Calculated properties

r²SCAN run on La6CoRhPt2 in R3, rhombohedral finished: permittivity at 633 nm (ε1) = -2.6, permittivity at 633 nm (ε2) = 17
r²SCAN run on Y3Co2Au in P4/mmm, tetragonal finished: states at the Fermi level per eV per atom of its element (Y 4d) = 0.46, states at the Fermi level per eV per atom of its element (Co 3d) = 0.19, states at the Fermi level per eV per atom of its element (Au 5d) = 0.079
r²SCAN run on Ca4NiGa3 in Pmm2, orthorhombic finished: formation energy = -0.42 eV per atom
r²SCAN run on La3Au4Ga7 in C2/m, monoclinic finished: volume = 20.8 Å³ per atom
r2SCAN+rVV10 run on C32H24N6O2 in P-1, triclinic finished: electrons per atom (filled shells, N 2p) = 3.6, band centre from the valence band top (filled shells, N 2p) = -3.09 eV
r²SCAN run on YSc2Rh in Cmcm, orthorhombic finished: mean field temperature = 82 K, Curie Weiss temperature = 82 K
HSE06 run on Au2SbS2 in C2/m, monoclinic finished: calculated band gap = 1.24 eV
r2SCAN+rVV10 run on K2ZnSiTe4 in I-42m finished: calculated band gap = 1.18 eV